Calculated properties

crystal	space group	method	calculated smallest direct gap [eV]	expt.
CdGa2S4	P-42m	DFT-PBEsol	1.781	CdGa2S4 (I-4): smallest direct gap = 3.44 eV (optical absorption)
RbNaPH	P3m1	TPSS	1.472	-